Calculated properties

| compound | space group | system | expt. | functional | remark | surface energy γ [J/m^2] |
|---|---|---|---|---|---|---|
| NiCu3 | C2/m | (010) surface, 3.8 Å film | - | DFT (PBEsol) | - | 2.1 |
| scandium oxide | R3̄c, No. 167 | (0001) face, 7.2 Å thick | - | DFT (PBEsol) | doubtful: it includes the strain energy of another functional's geometry | 1.2 |
| ordered Mg₀.₂₅Zn₀.₇₅O | Amm2, No. 38 | (0 1 0) face, 11.9 Å thick | - | DFT (PBEsol) | doubtful: it includes the strain energy of another functional's geometry | 2.8 |
| osbornite (titanium nitride) | - | (0 0 1) face, 6.3 Å thick | - | SevenNet-l3i5 (machine-learned potential) | - | 1.6 |
| InYAl₂N₄ | P3m1, No. 156 | (112̄0) face, 5.1 Å thick | - | DFT (PBE) | - | 1.2 |
| Ti₂Mo₂CN₃ | Imm2, No. 44 | (1 0 0) face, 7.2 Å thick | - | DFT (PBEsol) | - | 2.9 |
| Hf₂Ag | I4/mmm, No. 139 | (1 0 0) face, 6.4 Å thick | - | DFT (PBE) | - | 1.8 |
| CaBe₂Ge₂ | P4/nmm, No. 129 | (1 0 0) face, 10.1 Å thick | - | r2SCAN+D3(BJ) | doubtful: it includes the strain energy of another functional's geometry | 1.2 |
| SrCu₂O₃ | Pmmn, No. 59 | (1 0 0) face, 4.0 Å thick | - | DFT (PBEsol) | doubtful: it includes the strain energy of another functional's geometry | 1.1 |
| Mo₄Ag | Fmmm, No. 69 | (0 1 0) face, 4.4 Å thick | - | DFT (PBE) | - | 2.0 |
| CoNiB₂ | Amm2, No. 38 | (0 1 0) face, 8.8 Å thick | - | WC | doubtful: it includes the strain energy of another functional's geometry | 3.1 |
| Na2CdPb | F-43m | (110) surface, 5.3 Å film | - | DFT (PBE) | - | 0.3 |
| D022 NbPd₃ | I4/mmm, No. 139 | (1 0 0) face, 5.8 Å thick | - | DFT (PBEsol) | - | 2.5 |
| ordered WSi₁.₅Ge₀.₅ | Amm2, No. 38 | (0 1 0) face, 4.6 Å thick | - | r2SCAN meta-GGA | - | 2.2 |
| 2H-gallium phosphide | - | (101̄0) face, 13.4 Å thick | GaP (F-43m): surface energy 2 J/m² (single crystal, (111) face, indentation bend fracture) | WC | doubtful: it includes the strain energy of another functional's geometry | 0.7 |
| cubic mercury telluride | F4̄3m, No. 216 | (1 1 0) face, 14.1 Å thick | - | PET-OMat-S+D3(BJ) (machine-learned potential) | - | 0.3 |